LAK predicts that Mg2Cd2SeTe3 (Pm) has an electron effective mass of 0.17 m_e.
GGA-PBEsol predicts that LaCuO3 (#40) has an electron effective mass of 2.75 m_e.
vdW-DF2 predicts that SnPbGeBr6 (#149) has an electron effective mass of 0.42 m_e.
HSE predicts that Rb3BiS4 (I-43m) has an electron effective mass of 0.73 m_e.
r²SCAN predicts that PbHg3Se4 (#121) has an electron effective mass of 0.25 m_e.
SCAN predicts that ordered Cs0.25Rb0.75PbBr3 (#229) has an electron effective mass of 0.22 m_e.
r2SCAN+D3(BJ) gives CaCdI4 (C2/m) (remark: doubtful) an electron effective mass of 0.60 m_e.
r2SCAN+SOC gives CaHgBr2 (#166) an electron effective mass of 0.54 m_e.
LAK predicts that BaSrCa4P2Sb2 (I4mm) has an electron effective mass of 0.50 m_e.
LDA predicts that ordered Ba0.5Sr1.5SnO4 (#8) has an electron effective mass of 0.40 m_e.
GGA-PBEsol predicts that ordered In0.2Al0.4Ga0.4P0.6As0.4 (#8) (remark: doubtful) has an electron effective mass of 0.11 m_e.
r²SCAN predicts that SrScAgSSe2 (Cmcm) has an electron effective mass of 0.75 m_e.
r²SCAN gives PbSi2Ge2O9 (#40) an electron effective mass of 0.85 m_e.
LDA (VWN) gives Ba2Sr4N3H3 (#12) an electron effective mass of 0.56 m_e.
rev-vdW-DF2 gives CuSbSTe (#12) (remark: doubtful: the gap is so narrow that the bands may be inverted) an electron effective mass of 0.06 m_e.
r2SCAN+rVV10 predicts that Pb6Te3SeS2 (Pmmm) (remark: doubtful) has an electron effective mass of 0.17 m_e.